Calculated properties

| Formula | Symmetry | Case | Functional | Remark | Result | experiment |
|---|---|---|---|---|---|---|
| AlBa₃GeSn₂ | Imm2 | -1.5% [100] uniaxial strain | PET-OMat-S (machine-learned potential) | - | volume 35.3 Å³ per atom | - |
| O₄SnTi | Cc | - | r2SCAN | - | average of the 4 shortest interatomic distances from the Ti site 1.808 Å | - |
| Fe₃Pt | P4/mmm | - | OFR2 | doubtful | average Fermi velocity 2.614 10⁵ m/s | - |
| Al₂LaO₆Sc | P4/mmm | shear strain of +1.5% between the [100] and [001] directions | B3LYP | - | theoretical E_g 3.74 eV | - |
| Sr2HfSnO6 | C2/m | - | MACE-MPA-0 (machine-learned potential) | without LO-TO splitting | top zone-centre optical mode 734 cm^-1 | - |
| orthorhombic OPb | - | - | AK13 | - | strong-absorption edge at α = 10 × 10⁴ cm⁻¹ 3.521 eV; reflectance (589 nm) 18.01 %; n(589 nm) 2.474; imaginary part of the refractive index at 589 nm 0.000; n(193 nm) 2.060; imaginary part of the refractive index at 193 nm 1.433 | refractive index 2.51 (massicot, at 589 nm) |
| weberite-type La₃O₇Ta | - | - | r2SCAN | - | formation energy from the elements -3.71 eV per atom | - |
| SiO2 | I4/m | - | PBEsol | doubtful | orientationally averaged effective hole mass (harmonic average) 8.383 mₑ | - |
| H₆Rb₃Rh | Fm-3m | - | LDA | - | formation energy from the elements -0.46 eV per atom | - |
| CrPt2Ni | I-4m2 | - | TASK | - | mean density of states in a window of roughly ±0.4 eV centred on E_F 1.023 states/eV per atom; electron spin polarization in an energy window around E_F -23.75 %; largest local spin magnetic moment μ_spin 3.440 μB | - |
| K3Rb3H4Br2 | C2 | - | r2SCAN | - | formation energy from the elements -0.84 eV per atom | - |
| MoPt2Se4STe | Cm | - | r2SCAN | - | volume 22.0 Å³ per atom | - |
| GaMnRu₂ | R-3m | - | r2SCAN | - | theoretical E_g 0.00 eV | - |
| Ag3CuBr8 | R-3m | at 1 GPa | revTPSS | - | volume 24.6 Å³ per atom | - |
| NaPb₂S₄Y | P2/m | - | r2SCAN | doubtful | electron band mass 0.72 mₑ | - |
| Cd₄SSe₂Te | P-4m2 | - | r2SCAN | - | orientationally averaged effective hole mass (harmonic average) 0.254 mₑ | - |
| AlB2-type B₂W | P6/mmm | - | PET-OMat-S (machine-learned potential) | - | formation energy from the elements -0.06 eV per atom | - |
| Ca₂CoRuSn₄ | Amm2 | +1.5% (001) biaxial strain, out-of-plane dimension fixed | HISS+SOC | - | theoretical E_g 0.00 eV | - |
| AgBaBiSr | F-43m | +2% (111) biaxial strain, out-of-plane dimension fixed | r²SCAN0 | - | strain energy per atom 4.967 meV atom⁻¹; mean biaxial stress (tension positive) 1.345 GPa | - |
| Tl2Se | P-3m1 | - | MS2 | - | mean density of states in a window of roughly ±0.2 eV centred on E_F 0.075 states/eV per atom | - |
| MgSTe₃Zn₃ | Amm2 | +1% [100] uniaxial strain | PBEsol | - | orientationally averaged effective hole mass (harmonic average) 0.247 mₑ; strain energy per atom 0.422 meV atom⁻¹; uniaxial normal stress (compression negative) 0.549 GPa | - |
| Au₃CuNi₈ | P-6m2 | - | r2SCAN | - | mean density of states in a window of roughly ±0.4 eV centred on E_F 1.154 states/eV per atom; electron spin polarization in an energy window around E_F -69.39 %; largest local spin magnetic moment μ_spin 0.783 μB | - |
| As₂Se₂SnTe₂ | I-4m2 | lattice parameters set to SnSb₂Se₂Te₂ values | PBEsol | doubtful | mean density of states in a window of roughly ±0.2 eV centred on E_F 0.449 states/eV per atom | - |
| MnNi₆ | C2/m | - | LDA | - | magnetization M 0.71 μB per atom | - |
| Ta2AuAl | I4/mmm | - | r2SCAN | - | elastic stiffness constant C13 142.2 GPa; elastic stiffness constant C33 281.6 GPa; elastic stiffness constant C44 116.2 GPa; Poisson's ratio (Voigt–Reuss–Hill average) 0.373 | - |
| Cu₂In₂NiPdZr₂ | P-4m2 | - | PET-OMat-S (machine-learned potential) | - | lowest optical phonon frequency at Γ (imaginary shown as negative) 43.56 cm^-1 | - |
| Fe₄NiPt | P6/mmm | +2% (0001) biaxial strain, out-of-plane dimension fixed | PBEsol+DMFT | - | largest long-lived d-shell local moment in the paramagnetic state 1.941 μB; largest equal-time local magnetic moment of any d shell 2.445 μB | - |
| HfPt₂Se₈Sn | P2/m | -1.5% biaxial strain parallel to (001) | r²SCAN+rVV10 | - | volume 23.5 Å³ per atom | - |
| BrSbTe | P3m1 | lattice parameters set to SbSeBr values | r2SCAN | - | strong-absorption edge at α = 10 × 10⁴ cm⁻¹ 1.697 eV; reflectance (589 nm) 43.10 %; n(589 nm) 4.591; imaginary part of the refractive index at 589 nm 1.007; n(193 nm) 0.784; imaginary part of the refractive index at 193 nm 1.755 | - |
| Co₃Cr₅ | Cmmm | - | MACE-MPA-0 (machine-learned potential) | without LO-TO splitting | top zone-centre optical mode 238 cm^-1 | - |
| Ba2LaNbO6 | C2/m | -1.5% uniaxial strain along [010] | HSE06 | - | maximum first-shell bond length around niobium 1.999 Å; mean transverse normal strain 0.445 % | - |
| S₂Se₄SnZr₂ | P3m1 | - | r²SCAN+rVV10 | - | orientationally averaged effective hole mass (harmonic average) 0.296 mₑ | - |